Calculated properties

* monoclinic Ti8IrSi2 [C2/m, monoclinic]: r2SCAN nearest-neighbour bond length d(Ti–Si) 2.56 Å, nearest-neighbour bond length d(Ti–Ir) 2.58 Å